{"compound": "aqueous reduction [MoO₃Cl₂(H₂O)]²⁻ + H⁺ + e⁻ → [MoOCl₂(OH)₃]²⁻", "method": "ωB97M-V/C-PCM//B3LYP-D4 with no outer waters", "remark": "the same calculation in ωB97M-V/SMD missed its lab check", "standard reduction potential vs SHE [V]": 0.20}
{"compound": "aqueous reduction [VOF₂(H₂O)₃] + H⁺ + e⁻ → [VF₂(OH)(H₂O)₃]", "method": "ωB97M-V/C-PCM//B3LYP-D4 with no outer waters", "remark": "the same calculation in ωB97M-V/SMD missed its lab check", "standard reduction potential vs SHE [V]": 0.53}
{"compound": "the aqueous half-reaction [TiOF3(OH)]²⁻ + H⁺ + e⁻ ⇌ [TiF3(OH)2]²⁻", "method": "PBE0-D3(BJ)/SMD//B3LYP-D4 with no outer waters", "remark": "the same calculation in ωB97M-V/SMD missed its lab check; the method's mean absolute error on like measurements is 0.38 V", "standard reduction potential vs SHE [V]": -0.78}
{"compound": "[TiF(OH)(H₂O)₄]²⁺, H⁺/[TiF(H₂O)₅]²⁺ couple in aqueous solution", "method": "ωB97M-V/C-PCM//B3LYP-D4 with no outer waters", "remark": "the same calculation in ωB97M-V/SMD missed its lab check", "standard reduction potential vs SHE [V]": 0.70}